Simulation summary

crystal	system	method	IAO-derived charge on the vanadium atom [e]	q_IAO(H2PO4 ligand) [e]	mean IAO fragment charge per aquo ligand [e]	q_IAO(most positive H) [e]	net spin population (α − β) on V
aqueous [V(H2PO4)(H2O)5]²⁺ ion	octahedral, triplet, ligand bound by 1 phosphoryl O, protonated at phosphoryl O ×2; ligand, in any protonation state: phosphate	ωB97M-V/SMD//B3LYP-D4 with no outer waters	1.55	-0.53	0.20	0.454	1.97